Calculated properties

## I4/mcm Nb5Si3(100) on P-1 HfZrO4(001) [baddeleyite (001)]
r2SCAN+rVV10 with HSE06 band edges results
remark: this method failed a lab check: a barrier's change between two metals on one substrate
electron barrier: 0.808 eV
hole barrier: 4.56 eV

## D019 Ti₃Al(0001) on an orthorhombic CrB(010) substrate, coincidence cell 2
r2SCAN+rVV10 results
work of separation: 5.21 J/m²
shortest distance across: 2.12 Å
contact potential: -0.632 eV